1. Tl2VSCl5 [No. 107], +3% biaxial strain in the (001) plane, other dimensions held: PBEsol E(ε) − E(0) 5.274 meV/atom, average in-plane stress (tensile positive) 1.209 GPa
2. Hf3Zr3Ta2N2 [Fmmm]: r²SCAN+SOC (remark: doubtful: it includes the strain energy of another functional's geometry) E_f -0.75 eV atom⁻¹
3. GaBN2 [No. 187]: HSE06 theoretical lowest direct band-gap energy E_dir 3.090 eV
4. Ga2AlAsP2 [No. 20]: SCAN theoretical band gap Eg 1.74 eV
5. Rb2CdGe [No. 63]: r2SCAN cell volume per atom 37.4 Å³/atom
6. Y2Ni4AlGe3 [No. 115]: PBEsol DOS within ~0.2 eV of EF 0.609 states/eV per atom, isotropic shear modulus μ (Hill approximation) 56.28 GPa, VRH-averaged elastic modulus E 148.3 GPa, C11 217.1 GPa, C12 67.93 GPa, C13 114.2 GPa
7. Zr3Nb3Ir2 [No. 25]: LDA DOS within ~0.2 eV of EF 0.854 states/eV per atom
8. MgZrTe2 [No. 194], at 1 GPa: r2SCAN mh* (harmonic average over directions) 0.645 mₑ
9. Nb3AlN2 [No. 194], -2% biaxial strain in the (0001) plane: SevenNet-0 (machine-learned potential) E(ε) − E(0) 1.493 meV/atom, average in-plane stress (tensile positive) -0.782 GPa
10. In3Ga2As2Sb3 [C2]: r2SCAN (remark: doubtful: the gap is so narrow that the bands may be crossed or inverted) theoretical lowest direct band-gap energy E_dir 0.143 eV
11. V4Mo3Ir [No. 123]: r2SCAN theoretical band gap Eg 0.00 eV
12. Nd2Ni4AlSi3 [No. 115]: BEEF-vdW magnetic moment per atom 0.68 Bohr magnetons per atom
13. PbZnTe2 [R3m], +1% biaxial strain in the (0001) plane: rVV10 lowest ω_opt(Γ) (< 0 if imaginary) 21.74 cm⁻¹
14. SrIrIn2 [No. 63]: OFR2 E_f -0.49 eV atom⁻¹
15. C6H28N6S6Pb2 [No. 2]: PBEsol+D3 (remark: doubtful: it includes the strain energy of another functional's geometry) E_f -0.30 eV atom⁻¹
16. Cs2NiBrCl5 [No. 107]: MS0 (remark: doubtful: the cell may not be fully relaxed) mh* (harmonic average over directions) 2.071 mₑ